We ran DFT (r2SCAN) on W₃B₂ (#71) and found that its total DOS at the Fermi energy calculated with SOC is 0.34 per eV per atom and its cohesive energy per atom with spin-orbit coupling (SOC) is 7.23 eV atom⁻¹.
We ran r²SCAN+rVV10 on In₄Bi (#64) and found that its computed energy gap including spin-orbit interaction is 0.00 eV.
We ran r²SCAN+U on KLiCoO₃ (#63) and found that its magnetic moment is 0.00 μ_B/atom.
We ran hybrid DFT (HSE06) on K2NaInF6 (Fm-3m) and found that its computed band gap is 7.73 eV.
We ran DFT (r2SCAN) on Li6MgH8 (Fm-3m) and found that its average QTAIM atomic volume of Li is 3.5 Å³, its average QTAIM atomic volume of Mg is 5.3 Å³ and its average QTAIM atomic volume of H is 13.6 Å³.
We ran DFT (r2SCAN) on TiPd4Pt (Cmmm) and found that its interband imaginary permittivity ε″ at 0.5 eV is 57, its interband imaginary permittivity ε″ at 0.75 eV is 48, its interband imaginary permittivity ε″ at 1 eV is 45, its interband imaginary permittivity ε″ at 1.25 eV is 41, its interband imaginary permittivity ε″ at 1.5 eV is 39 and its interband imaginary permittivity ε″ at 2 eV is 39.
We ran hybrid DFT (HSE06) on C₁₈H₁₆CdN₁₄O₂ (#2) and found that its computed smallest direct gap is 4.34 eV and its computed energy gap including spin-orbit interaction is 4.30 eV.
When Y₆Sc₂Al (#136) is calculated with DFT (r2SCAN), the cell volume per atom is 29.5 Å3/atom.
When Hf₂NiAsP (#194) is calculated with DFT (r2SCAN), the total DOS at the Fermi energy calculated with SOC is 0.16 per eV per atom.
We ran r²SCAN+U on Y₂CrO₅ (#62) and found that its mean Bader effective charge QB of Y is 2.26 e, its mean Bader effective charge QB of Cr is 2.02 e and its mean Bader effective charge QB of O is -1.31 e.
We ran hybrid DFT (HSE06) on KLiCu₂Cl₄ (#23) and found that its computed smallest direct gap is 4.57 eV and its computed energy gap including spin-orbit interaction is 3.55 eV.
We ran DFT (r2SCAN) on Mn3RhIr12 (P4/mmm) and found that its elastic constant C11 is 479 GPa, its elastic constant C12 is 220 GPa, its elastic constant C13 is 210 GPa, its elastic constant C33 is 468 GPa, its elastic constant C44 is 221 GPa and its elastic constant C66 is 233 GPa.
When monoclinic digallium trisulfide is calculated with DFT (r2SCAN), the elastic constant C11 is 59.8 GPa, the elastic constant C12 is 19.3 GPa, the elastic constant C13 is 16.9 GPa, the elastic constant C22 is 64.7 GPa, the elastic constant C23 is 21.8 GPa and the elastic constant C33 is 113 GPa.
We ran DFT (r2SCAN) on ordered ScHf₂.₅Zr₂.₅ (#12) and found that its Sc 3d orbital occupancy per atom is 1.7, its barycentre of the filled part of the Sc 3d band referenced to the Fermi energy is -1.22 eV, its Hf 5d orbital occupancy per atom is 3.0, its barycentre of the filled part of the Hf 5d band referenced to the Fermi energy is -1.44 eV, its Zr 4d orbital occupancy per atom is 3.2 and its barycentre of the filled part of the Zr 4d band referenced to the Fermi energy is -1.34 eV.
When Pd3PtS4 (P42/m) is calculated with DFT (r2SCAN), the conduction-band effective mass parallel to the ab plane is 0.54 m_e and the effective electron mass in the c direction is 0.83 m_e.
We ran DFT (r2SCAN) on Sr₂Ag₇Al₁₂ (#174) and found that its unscreened free-electron (Drude) plasma energy is 3.87 eV, its lowest principal unscreened plasma frequency is 3.26 eV, its lowest plasmon energy is 13.06 eV, its Q_LSP (−ε′/ε″) at 633 nm is 0.21, its opaque-surface solar absorptance α_sol is 30 % and its visible light transmittance of a 10 nm film is 15 %.